Computed values

crystal  space group  functional  result
Cd4Zn2TeS5  C2  DFT-PBEsol  mean Te–neighbor distance (4 nearest neighbors) 2.674 Å; mean S–neighbor distance (4 nearest neighbors) 2.474 Å
ordered CuInS0.5TeSe0.5  P1  DFT-PBE  mean Te–neighbor distance (4 nearest neighbors) 2.720 Å
ordered RuTe0.5Se1.5  P21  DFT-PBEsol  mean Te–neighbor distance (4 nearest neighbors) 2.570 Å; mean Se–neighbor distance (4 nearest neighbors) 2.512 Å
Ag2Bi2TeSCl4  Amm2  DFT-PBEsol  mean Te–neighbor distance (4 nearest neighbors) 2.783 Å
Cd3TeS2  Cmc21  DFT-PBEsol  mean Te–neighbor distance (4 nearest neighbors) 2.801 Å